DFT results

Compound; Symmetry; Theory; Result
BaNiBiO6; P312, No. 149; r²SCAN+rVV10; mean atomic volume 15.1 A^3/atom
TiCoSi; P4/nmm, No. 129; r²SCAN; E_f -0.71 eV per atom